{"compound": "fluorinated monoclinic HfO2(001), with 7.6 bridging F per nm²", "system": "surface Hf atom (bonded to 4 O and 2 F, and to F of the adsorbate; 1.1 Å below the adsorbate-free surface's top heavy atom) beside intact adsorbed CHF3, coverage 0.95 per nm²", "method": "HSE06 ΔSCF on r²SCAN+rVV10 geometries", "remark": "its lab check passed, but had no case like this; one of several forms of this termination; the surface is metastable, as it has a lower form; its calibration, in a metal, may not carry over; less sure for a transition metal in a compound", "Hf 4f7/2 core ionization energy (relative to the vacuum level of the surface with no adsorbate, calibrated using one experimental peak) [eV]": 22.83}